Computed values

When rutile TiO2 with 1 Y for Ti and 1 P for Ti in 8 formula units (lowest arrangement found, stress-free, space group P1, the ideal rutile cell's axes a ≤ b) is calculated with PBEsol on r²SCAN+rVV10 geometries (remark: not checked against measurements), the average Born effective charge of Y along the a axis is 3.94 e, the mean Born charge of yttrium in the b direction is 3.96 e, the mean Y Born charge Z* parallel to the c axis is 5.01 e, the average Born effective charge of Ti along the a axis is 5.24 e, the mean Born charge of titanium in the b direction is 5.59 e and the mean Ti Born charge Z* parallel to the c axis is 6.41 e.
We ran PBEsol on r²SCAN+rVV10 geometries on a perovskite cell of 8 BaTiO3 units with co-substitution of 1 Ti by Y and 1 O by F (lowest-energy config. found, stress = 0, SG P1, pseudocubic a ≤ b ≤ c) (remark: not checked against measurements) and found that its average Born effective charge of Y along the a axis is 4.86 e, its mean Born charge of yttrium in the b direction is 5.00 e, its mean Y Born charge Z* parallel to the c axis is 4.95 e, its average Born effective charge of O along the a axis is -2.88 e, its mean Born charge of oxygen in the b direction is -2.83 e and its mean O Born charge Z* parallel to the c axis is -2.73 e.